| Formula | Symmetry | System | Theory | Result |
|---|---|---|---|---|
| SrSc2S4 | Pnma | (100) slab | r²SCAN | ionization energy 5.0 eV |
| CuAl2-type iron digermanide | - | - | PBEsol | volume 14 Å³ per atom |
| VFeAs2 | Pbcn | (102) slab | r²SCAN | surface energy 1.3 J/m² |
| Ra3Sc4O9 | R-3m | - | r²SCAN | shear modulus 63 GPa; Young's modulus 164 GPa |
| Tl2Pt5S6 | P2_1/c | - | HSE06 | theoretical band gap 1.6 eV |
| B2 ZrZn | - | (221) slab | r²SCAN | work function 3.7 eV |
| Pb7CdTi8O24 | P4mm | - | B3LYP | theoretical band gap 3.7 eV |
| HfGeO4 | I41/a | - | derived from HSE06, and from the study of doping limits (r2SCAN, against HSE06's band edges) | span between the two doping limits 3.72 eV |
| Y6GaTe3Se2 | C2/m | - | r2SCAN+rVV10 | bulk modulus 69 GPa |
| Ca27(SO)(O2)26 | I4mm | - | r²SCAN | magnetic moment 0.0 μB per atom |
| Ta4AlC3 MAX phase | - | (0001) slab | r²SCAN | surface energy 2.4 J/m² |
| Na2W3O9 | P-3m1 | - | r²SCAN | formation energy -2.3 eV per atom |
| GdNi5 | P6/mmm | (11-21) surface | r²SCAN | work function 4.1 eV |
| ZrTi7V16O32 | I-42m | - | r2SCAN+U | magnetic moment 0.0 μB per atom |
| Zr6Co2N | P2_1/c | (10-3) slab, no spin | r²SCAN | work function 3.8 eV |
| Zr15ReO32 | P1 | - | r²SCAN | volume 11 Å³ per atom |